Calculated properties

formula; symmetry; case; observed; functional; remark; result
Nb2CoSi2; C2/m; (0 1 0)-oriented surface, t_film = 3.7 Å; -; HSE06; -; work function 4.47 eV
HfPd9Zn2; P4/mmm; In substituting for Zn, 1 in 4; -; HSE06; -; density of states within about 0.4 eV of the Fermi level 0.535 states/eV per atom
Sc5As4Se; I4/m; (1 1 0)-oriented surface, t_film = 6.0 Å; -; LDA; -; calculated band gap 0.00 eV
CaTi2Ir2; I4/mmm; neutral Ca on the Ti site (Ca_Ti), 25-atom supercell, referenced to the pure elements; -; r²SCAN; -; formation energy 2.02 eV
SrAg5; F-43m; Zr substituting for Sr (Zr_Sr), substituted fraction x = 1/4; -; HSE06; doubtful: it includes the strain energy of another functional's geometry; substitution energy 1.64 eV
Au7Ag2In2; C2/m; neutral Ag on the Au site (Ag_Au) (10-fold site), 33-atom supercell, referenced to the pure elements; -; PBEsol; -; formation energy 0.21 eV
NpSi3; P4/mmm; Sr substituting for Np (Sr_Np), substituted fraction x = 1/8; -; r²SCAN; doubtful; net spin moment of the cell 3.224 μB
Zr3RuZn2; P-3m1; (10-10) surface, 4.0 Å film; -; r2SCAN+SOC; doubtful: it includes the strain energy of another functional's geometry; surface energy 1.87 J/m2
Ti2TaNbC4; P4mm; (1 1 0)-oriented surface, t_film = 8.8 Å; -; PBEsol; -; density of states within about 0.2 eV of the Fermi level 0.213 states/eV per atom
full-Heusler CrCo2Ge; -; neutral vacancy on the Ge sublattice (V_Ge), 32-atom supercell, referenced to the pure elements; -; r²SCAN; -; formation energy 4.20 eV
SrMg11Ni; P-1; neutral interstitial N atom (N_i), 26-atom supercell; -; LDA; -; density of states within about 0.4 eV of the Fermi level 0.501 states/eV per atom
Pd5Si; Cmcm; neutral vacancy on the Pd sublattice (V_Pd) (next to 12 Pd), 36-atom supercell, Si-rich conditions; -; HSE06; doubtful: it includes the strain energy of another functional's geometry; formation energy 0.63 eV
ZrNb2MoS8; Imm2; neutral H interstitial, 24-atom cell; -; HISS; -; largest spin moment on one atom 0.595 μB
YTaN2O; Pmc21; -; -; HSE12+SOC; -; bulk modulus 187 GPa
Hf3CoGe2; Pnma; -; -; OFR2; -; density of states within about 0.4 eV of the Fermi level 0.618 states/eV per atom
hcp Co; -; Ga substitutional (Ga_Co), substituted fraction x = 1/36; -; r²SCAN; -; "density of states within about 0.4 eV of the Fermi level 0.846 states/eV per atom; spin polarisation near the Fermi level -66.67 %; largest spin moment on one atom 1.847 μB"
ZrRuCoGa; F-43m; (1 1 0)-oriented surface, t_film = 6.5 Å; -; r²SCAN; doubtful; density of states within about 0.2 eV of the Fermi level 0.777 states/eV per atom
CsGdZnTe3; Cmcm; neutral vacancy on the Te sublattice (V_Te) (6-fold site), 36-atom supercell; -; r²SCAN; -; "net spin moment of the cell 42 μB; largest spin moment on one atom 7.052 μB"
Ag3PtF7; Cm; neutral Pt on the Ag site (Pt_Ag) (8-fold site), 33-atom supercell; -; PBEsol; -; "calculated widest gap near the Fermi level 0.201 eV; calculated gap between filled and empty levels 0.000 eV"
Ta3Nb4C7; R-3m; -; -; PBEsol; -; density of states within about 0.4 eV of the Fermi level 0.335 states/eV per atom
RhAsS; P213; (001) surface, 5.8 Å film; -; PBEsol; -; surface energy 1.23 J/m2
wurtzite-stannite Cu2CdGeS4; Pmn21; Au substituting for Cd, 12.5% Au; undoped Cu2CdGeS4 (wurtz-stannite, Pmn21): band gap = 2.0 eV (300 K, average or recommended value); PBEsol+D3(BJ); -; "calculated widest gap near the Fermi level 0.434 eV; calculated gap between filled and empty levels 0.000 eV"
InAlPAs; Pmm2; (1 0 0)-oriented surface, t_film = 10.2 Å; -; HSE06; -; surface energy 0.73 J/m2
CoC4N2H4Cl2; -; P substituting for C (P_C) in a sheet, substituted fraction x = 1/8; -; HISS; doubtful: the run may have ended in a false, metastable or unconverged electronic or spin state; "calculated widest gap near the Fermi level 2.029 eV; calculated gap between filled and empty levels 2.029 eV; net spin moment of the cell 3 μB; largest spin moment on one atom 0.949 μB"
Na4Al2Sc2Te3Se5; Cm; -; -; LDA; -; hole mass (harmonic mean over directions) 0.309 m_e
wakefieldite (YVO4); -; Nb substituting for vanadium (Nb_V), substituted fraction x = 1/6; undoped YVO4 (I41/amd): band gap = 3.8 eV; HSE06; -; "calculated widest gap near the Fermi level 4.567 eV; calculated gap between filled and empty levels 4.567 eV"
ferroelectric LiNbO3; R3c; -; band gap = 4.2 eV (trigonal, single crystal); HSE06; -; "calculated widest gap near the Fermi level 5.037 eV; calculated gap between filled and empty levels 5.037 eV"
Ge2TeSe6; C2/m; -; -; r2SCAN+rVV10; -; formation energy -0.10 eV/atom
Ti3Nb2Ru5; P4/mmm; -; -; HSE06; -; calculated band gap 0.00 eV
Zr2Pt2Ga; C2/c; (0 1 0)-oriented surface, t_film = 11.2 Å; -; r2SCAN+SOC; doubtful: it includes the strain energy of another functional's geometry; surface energy 1.82 J/m2
YAlN2; Pna21; (1 0 0)-oriented surface, t_film = 11.9 Å; -; LDA; doubtful: it includes the strain energy of another functional's geometry; surface energy 1.58 J/m2
Li4IrO5; I4/m; F substituting for O (F_O) (next to 1 Ir and 5 Li), 20% F substitution; -; r²SCAN; -; "lattice constant c 3.867 Å; mean distance from the doped site to its 6 nearest neighbours 2.142 Å; change in volume per atom 3.616 %"